Relaxed structures from a DFT study of NiCl adsorbed on Al/Ni-terminated NiAl(110) precovered with 3.2 CH3CH(CH2)CH3 per nm²

They can include metastable forms and reference structures, such as a clean host or a free molecule. Learned potentials proposed many of the starting structures, and made any amorphous part.

A slab (Al32C12ClH27Ni33), relaxed in rev-vdW-DF2 with the first 32 atoms held:
105
Lattice="9.9787 0 0 -3.3262 9.408 0 0 0 25" pbc="T T F"
Ni 0 0 6
Al 2.495 0 6
Ni 4.989 0 6
Al 7.484 0 6
Al -0.832 2.352 6
Ni 1.663 2.352 6
Al 4.158 2.352 6
Ni 6.652 2.352 6
Ni -1.663 4.704 6
Al 0.832 4.704 6
Ni 3.326 4.704 6
Al 5.821 4.704 6
Al -2.495 7.056 6
Ni 0 7.056 6
Al 2.495 7.056 6
Ni 4.989 7.056 6
Al 0.832 1.176 8.037
Ni 3.326 1.176 8.037
Al 5.821 1.176 8.037
Ni 8.316 1.176 8.037
Ni 0 3.528 8.037
Al 2.495 3.528 8.037
Ni 4.989 3.528 8.037
Al 7.484 3.528 8.037
Al -0.832 5.88 8.037
Ni 1.663 5.88 8.037
Al 4.158 5.88 8.037
Ni 6.653 5.88 8.037
Ni -1.663 8.232 8.037
Al 0.832 8.232 8.037
Ni 3.326 8.232 8.037
Al 5.821 8.232 8.037
Ni 5.011 0.046 10.028
Ni -0.004 0.062 10.046
Ni 1.621 2.335 10.042
Al 4.137 2.377 9.984
Al 9.116 2.384 9.993
Al -2.506 7.099 10.041
Al -0.856 9.403 10.02
Al 7.46 0.001 10.055
Ni 6.63 2.362 10.077
Al 0.813 4.718 10.081
Ni 3.299 4.733 10.078
Al 5.805 4.715 10.104
Ni 8.3 4.727 10.096
Ni -0.054 7.017 10.094
Ni 4.941 7.043 10.067
Al 2.469 7.065 10.089
Ni 3.346 1.21 11.861
Ni 8.339 1.265 11.889
Ni -0.076 3.433 11.941
Ni 4.865 3.39 11.987
Ni 6.726 6.024 11.991
Ni -1.638 8.29 12.03
Al 0.83 8.271 11.967
Al 5.81 8.267 12.026
Al 2.444 3.493 12.099
Ni 1.653 5.875 12.077
Ni 3.342 8.24 12.072
Al 7.389 3.578 12.203
Al 4.166 5.855 12.193
Al 0.802 1.175 12.303
Al 5.799 1.169 12.28
Al -0.842 5.892 12.31
Ni 5.705 4.779 13.699
H 1.495 5.971 13.902
H -1.419 8.459 13.868
H 3.518 8.453 13.911
C 1.312 0.014 13.992
C 6.317 0.052 13.985
C 0.37 5.802 14.015
H 0.138 3.657 14.233
H 7.113 0.675 14.428
H 2.066 0.667 14.469
H 6.02 8.555 14.464
H 0.979 8.808 14.482
H 0.086 6.708 14.584
H 9.154 1.627 14.813
H 4.318 1.88 14.767
C 0.219 4.544 14.904
C -3.142 9.102 14.993
C 1.844 9.28 15.003
H 8.026 4.759 15.112
H 2.37 4.223 15.193
C 9.566 0.963 15.592
C 4.7 1.215 15.56
Cl 5.043 5.369 15.601
C -1.056 4.612 15.737
H -2.27 7.223 15.662
H 2.635 7.374 15.748
C 1.45 4.343 15.789
H 0.366 1.525 16.134
H 5.534 1.743 16.052
C -2.628 8.169 16.091
C 2.274 8.34 16.134
H 8.763 0.724 16.307
H 3.903 1.077 16.308
H -1.201 3.691 16.322
H 1.343 3.456 16.432
H 1.603 5.216 16.445
H -1.011 5.455 16.447
H -1.795 8.647 16.636
H 3.098 8.792 16.711
H 6.557 7.923 16.813
H 1.442 8.149 16.831

A slab (Al32C12ClH27Ni33), relaxed in rev-vdW-DF2 with the first 32 atoms held:
105
Lattice="9.9787 0 0 -3.3262 9.408 0 0 0 25" pbc="T T F"
Ni 0 0 6
Al 2.495 0 6
Ni 4.989 0 6
Al 7.484 0 6
Al -0.832 2.352 6
Ni 1.663 2.352 6
Al 4.158 2.352 6
Ni 6.652 2.352 6
Ni -1.663 4.704 6
Al 0.832 4.704 6
Ni 3.326 4.704 6
Al 5.821 4.704 6
Al -2.495 7.056 6
Ni 0 7.056 6
Al 2.495 7.056 6
Ni 4.989 7.056 6
Al 0.832 1.176 8.037
Ni 3.326 1.176 8.037
Al 5.821 1.176 8.037
Ni 8.316 1.176 8.037
Ni 0 3.528 8.037
Al 2.495 3.528 8.037
Ni 4.989 3.528 8.037
Al 7.484 3.528 8.037
Al -0.832 5.88 8.037
Ni 1.663 5.88 8.037
Al 4.158 5.88 8.037
Ni 6.653 5.88 8.037
Ni -1.663 8.232 8.037
Al 0.832 8.232 8.037
Ni 3.326 8.232 8.037
Al 5.821 8.232 8.037
Al 7.47 0.014 9.988
Ni 9.944 -0.001 10.04
Al 2.478 0.051 9.988
Al 4.137 2.382 10.044
Al 5.754 4.68 10.035
Ni 4.99 7.086 10.019
Ni 1.647 9.404 10.046
Ni 1.646 2.435 10.096
Ni 6.646 2.377 10.091
Al 9.127 2.381 10.071
Al 0.77 4.744 10.106
Ni 3.245 4.701 10.072
Ni 8.257 4.688 10.075
Ni -0.004 7.117 10.076
Al 2.461 7.068 10.058
Al 7.46 7.073 10.056
Ni 8.285 1.07 11.918
Ni 3.295 1.159 11.914
Ni 6.508 5.834 11.913
Ni 3.402 8.293 11.907
Ni -1.643 8.402 11.907
Ni 4.927 3.515 12.047
Al 4.119 5.928 12.033
Ni 1.596 5.956 12.037
Al 0.8 1.205 12.077
Al 5.812 1.16 12.083
Ni -0.068 3.553 12.081
Al -0.939 5.959 12.069
Al 2.426 3.606 12.266
Al 7.405 3.554 12.29
Al 0.799 8.301 12.326
Al 5.834 8.217 12.416
Ni -2.392 7 13.661
H 4.689 3.203 13.948
H -0.267 3.66 13.903
C 3.56 3.172 13.976
C 8.589 3.466 14.007
H 1.599 6.246 13.996
C 1.294 7.329 14.101
H 3.352 2.101 14.167
H 8.492 1.317 14.262
H 8.272 4.383 14.548
H 3.891 5.945 14.51
H 2.216 7.816 14.471
H -0.771 7.051 14.699
H 3.008 0.078 14.82
H 6.274 2.182 14.939
C 8.457 2.221 14.909
Cl 6.079 8.061 14.872
H 2.086 4.301 15.121
C 3.146 4.002 15.223
C 0.195 7.402 15.177
H 0.606 2.057 15.344
C 3.993 5.259 15.37
H 5.063 5.006 15.451
C 7.121 2.199 15.644
C -0.025 8.832 15.657
C -0.351 2.126 15.888
H 0.519 5.412 16.019
H 0.903 9.236 16.099
H 7.04 1.308 16.286
H 7.007 3.094 16.281
H 3.707 5.837 16.262
H 2.65 2.237 16.425
C 0.452 6.458 16.353
H -0.82 8.88 16.417
H -0.433 1.234 16.528
H -0.31 3.018 16.536
C 3.265 3.146 16.491
H 4.311 2.838 16.651
H 1.397 6.718 16.857
H -0.36 6.527 17.094
H 2.938 3.714 17.376

A slab (Al32C12ClH27Ni33), relaxed in rev-vdW-DF2 with the first 32 atoms held:
105
Lattice="9.9787 0 0 -3.3262 9.408 0 0 0 25" pbc="T T F"
Ni 0 0 6
Al 2.495 0 6
Ni 4.989 0 6
Al 7.484 0 6
Al -0.832 2.352 6
Ni 1.663 2.352 6
Al 4.158 2.352 6
Ni 6.652 2.352 6
Ni -1.663 4.704 6
Al 0.832 4.704 6
Ni 3.326 4.704 6
Al 5.821 4.704 6
Al -2.495 7.056 6
Ni 0 7.056 6
Al 2.495 7.056 6
Ni 4.989 7.056 6
Al 0.832 1.176 8.037
Ni 3.326 1.176 8.037
Al 5.821 1.176 8.037
Ni 8.316 1.176 8.037
Ni 0 3.528 8.037
Al 2.495 3.528 8.037
Ni 4.989 3.528 8.037
Al 7.484 3.528 8.037
Al -0.832 5.88 8.037
Ni 1.663 5.88 8.037
Al 4.158 5.88 8.037
Ni 6.653 5.88 8.037
Ni -1.663 8.232 8.037
Al 0.832 8.232 8.037
Ni 3.326 8.232 8.037
Al 5.821 8.232 8.037
Al 2.467 0.009 10.026
Ni 6.625 2.339 10.049
Al -0.835 2.369 9.986
Ni 1.676 2.404 10.015
Al 4.142 2.368 10.017
Ni 3.301 4.729 10.026
Al 5.802 4.708 10.013
Ni 4.989 0.042 10.056
Ni -1.661 4.733 10.065
Al 0.827 4.742 10.078
Ni -0.068 7.039 10.078
Al 2.455 7.071 10.109
Ni 4.953 7.068 10.146
Al 7.444 7.072 10.084
Al 4.129 9.402 10.072
Ni 6.62 9.4 10.065
Ni 3.302 1.21 11.914
Ni 8.374 1.244 11.892
Ni -0.029 3.463 11.915
Ni 5.034 3.461 11.921
Ni 6.589 5.791 11.937
Ni -1.665 8.316 11.998
Al 0.768 8.287 12.03
Al 0.856 1.231 12.072
Al 7.465 3.505 12.105
Ni 1.574 5.911 12.084
Ni 3.305 8.285 12.08
Al 2.502 3.537 12.184
Al -0.898 5.874 12.233
Al 4.078 5.913 12.154
Al 5.814 8.269 12.234
Al 5.792 1.192 12.291
Ni 4.071 4.338 13.822
H 3.466 8.492 13.929
C 6.189 0.047 14.012
H 1.205 5.848 14.03
C 6.813 7.825 14
H -2.052 8.011 13.973
C 0.082 5.714 14.064
H 6.728 6.728 14.149
H -0.03 3.555 14.208
H 9.206 1.092 14.444
H 0.911 8.581 14.406
H 6.919 0.708 14.515
H 7.597 4.494 14.58
H -0.248 6.608 14.629
H 3.905 1.605 14.66
C -0.194 4.431 14.881
C 1.69 9.153 14.969
H 0.859 0.905 15.14
C -0.203 0.621 15.267
C 6.285 8.514 15.286
C 8.346 4.371 15.384
H 5.21 8.273 15.37
C 4.35 1.018 15.483
H 1.824 4.255 15.713
Cl 4.465 5.118 15.743
H 2.605 7.324 15.767
H 8.139 3.412 15.886
H 5.081 1.668 15.992
C 0.78 4.3 16.053
H -1.82 5.176 16.112
C 2.152 8.261 16.125
H 3.549 0.783 16.202
H 9.425 1.066 16.212
C 6.982 7.922 16.516
H -1.905 8.084 16.459
H 0.569 3.393 16.643
H 6.79 6.843 16.592
H 0.688 5.169 16.726
H 2.907 8.788 16.733
H 1.309 8.006 16.788
H 6.618 8.398 17.44

A slab (Al32C12ClH27Ni33), relaxed in rev-vdW-DF2 with the first 32 atoms held:
105
Lattice="9.9787 0 0 -3.3262 9.408 0 0 0 25" pbc="T T F"
Ni 0 0 6
Al 2.495 0 6
Ni 4.989 0 6
Al 7.484 0 6
Al -0.832 2.352 6
Ni 1.663 2.352 6
Al 4.158 2.352 6
Ni 6.652 2.352 6
Ni -1.663 4.704 6
Al 0.832 4.704 6
Ni 3.326 4.704 6
Al 5.821 4.704 6
Al -2.495 7.056 6
Ni 0 7.056 6
Al 2.495 7.056 6
Ni 4.989 7.056 6
Al 0.832 1.176 8.037
Ni 3.326 1.176 8.037
Al 5.821 1.176 8.037
Ni 8.316 1.176 8.037
Ni 0 3.528 8.037
Al 2.495 3.528 8.037
Ni 4.989 3.528 8.037
Al 7.484 3.528 8.037
Al -0.832 5.88 8.037
Ni 1.663 5.88 8.037
Al 4.158 5.88 8.037
Ni 6.653 5.88 8.037
Ni -1.663 8.232 8.037
Al 0.832 8.232 8.037
Ni 3.326 8.232 8.037
Al 5.821 8.232 8.037
Ni 5.005 0.042 10.046
Ni 9.938 0.013 10.05
Ni 1.641 2.377 9.974
Al 4.13 2.363 9.997
Al 9.121 2.378 9.981
Al 7.466 7.098 10.046
Al -0.86 9.406 10.029
Al 7.457 0.001 10.079
Ni 6.631 2.352 10.074
Al 0.817 4.733 10.073
Ni 3.302 4.745 10.078
Al 5.788 4.701 10.06
Ni 8.299 4.726 10.078
Ni -0.053 7.029 10.098
Al 2.473 7.076 10.105
Ni 4.968 7.078 10.141
Ni 3.3 1.21 11.907
Ni 8.351 1.284 11.896
Ni -0.081 3.463 11.916
Ni 6.687 5.896 11.918
Ni 4.868 3.406 11.971
Ni -1.676 8.296 12.03
Al 0.786 8.29 12.01
Al 0.839 1.24 12.051
Al 2.44 3.506 12.106
Ni 1.644 5.887 12.078
Ni 3.338 8.255 12.094
Al 7.388 3.563 12.201
Al 4.149 5.868 12.213
Al 5.848 8.294 12.226
Al 5.788 1.182 12.286
Al -0.846 5.875 12.26
Ni 5.655 4.756 13.718
H 1.413 5.909 13.922
H -1.836 7.998 13.916
H 3.465 8.474 13.936
C 6.337 0.11 14.005
C 0.278 5.824 14.021
C 7.034 8.215 13.975
H 0.011 3.693 14.333
H 7.179 0.692 14.424
H 6.651 7.26 14.378
H 9.59 0.791 14.519
H 0.94 9.098 14.511
H 0.035 6.765 14.552
H 2.117 0.919 14.662
H 4.567 2.128 14.859
H 7.824 4.83 14.909
C 5.187 0.03 15.037
C 0.026 4.616 14.956
C -3.155 9.367 14.998
C 1.503 0.523 15.49
H 2.127 4.309 15.508
C 4.902 1.412 15.626
C -1.331 4.741 15.64
Cl 4.831 5.338 15.563
H 2.444 7.442 15.74
H 5.059 8.391 15.847
C 1.147 4.465 15.986
H -1.239 9.139 15.99
H 5.816 1.825 16.087
C 2.163 8.425 16.146
H 1.347 1.341 16.211
C 5.991 8.865 16.179
H 8.435 3.867 16.276
H -1.371 5.642 16.276
H 4.128 1.363 16.406
H 1.225 5.371 16.609
H 0.953 3.613 16.657
H 6.553 8.107 16.749
H 1.284 8.292 16.799
H 2.994 8.778 16.777
H 9.067 0.285 16.862

A slab (Al32C12H27Ni32), relaxed in rev-vdW-DF2 with the first 32 atoms held:
103
Lattice="9.9787 0 0 -3.3262 9.408 0 0 0 25" pbc="T T F"
Ni 0 0 6
Al 2.495 0 6
Ni 4.989 0 6
Al 7.484 0 6
Al -0.832 2.352 6
Ni 1.663 2.352 6
Al 4.158 2.352 6
Ni 6.652 2.352 6
Ni -1.663 4.704 6
Al 0.832 4.704 6
Ni 3.326 4.704 6
Al 5.821 4.704 6
Al -2.495 7.056 6
Ni 0 7.056 6
Al 2.495 7.056 6
Ni 4.989 7.056 6
Al 0.832 1.176 8.037
Ni 3.326 1.176 8.037
Al 5.821 1.176 8.037
Ni 8.316 1.176 8.037
Ni 0 3.528 8.037
Al 2.495 3.528 8.037
Ni 4.989 3.528 8.037
Al 7.484 3.528 8.037
Al -0.832 5.88 8.037
Ni 1.663 5.88 8.037
Al 4.158 5.88 8.037
Ni 6.653 5.88 8.037
Ni -1.663 8.232 8.037
Al 0.832 8.232 8.037
Ni 3.326 8.232 8.037
Al 5.821 8.232 8.037
Al 2.46 0.004 10.042
Ni 4.996 0.069 10.034
Ni 1.641 2.35 10.049
Al 4.151 2.407 10.012
Al 9.132 2.374 9.996
Ni 3.292 4.742 10.04
Al 5.801 4.717 10.04
Ni 4.929 7.045 10.022
Ni -0.01 0.038 10.058
Ni 6.632 2.356 10.06
Ni -1.672 4.727 10.072
Al 0.815 4.731 10.089
Ni -0.082 7.024 10.102
Al 2.449 7.077 10.101
Al 7.45 7.072 10.075
Al 4.122 9.406 10.06
Ni 8.35 1.246 11.884
Ni 3.357 1.266 11.87
Ni -0.048 3.434 11.938
Ni 4.962 3.562 11.973
Ni 6.59 5.868 11.98
Al 5.774 8.208 12.018
Ni -1.697 8.259 12.034
Al 0.794 8.297 11.967
Al 2.481 3.539 12.109
Ni 1.608 5.911 12.093
Ni 3.295 8.27 12.084
Al 7.442 3.548 12.15
Al 4.117 5.888 12.167
Al 0.815 1.175 12.298
Al 5.789 1.229 12.278
Al -0.904 5.88 12.311
H 1.379 6.025 13.928
H -1.488 8.444 13.868
H 3.476 8.55 13.928
C 1.266 0.012 13.998
C 6.303 0.159 14.009
C 0.259 5.847 14.051
H 0.143 3.706 14.303
H 5.852 8.824 14.335
H 7.117 0.77 14.44
H 2.027 0.632 14.508
H 0.956 8.964 14.522
H -0.042 6.759 14.602
H 4.365 2.032 14.794
C 6.738 9.127 14.945
C 5.161 0.007 15.036
H -0.623 1.776 15.031
C 0.125 4.605 14.958
H 7.916 4.666 15.025
H 7.245 7.043 15.301
H 2.263 4.426 15.382
C 4.726 1.363 15.593
C -0.323 0.969 15.717
C -1.202 4.608 15.713
H 2.551 7.485 15.775
C 1.306 4.493 15.927
C 7.042 7.957 15.879
H 5.576 1.863 16.088
C 2.247 8.468 16.168
H 3.922 1.248 16.337
H 0.521 1.334 16.326
H 8.664 3.699 16.323
H 8.813 0.761 16.396
H -1.257 5.476 16.391
H -2.051 8.177 16.5
H 1.217 3.601 16.566
H 1.353 5.378 16.584
H 6.194 7.751 16.554
H 3.102 8.888 16.725
H 1.422 8.312 16.882
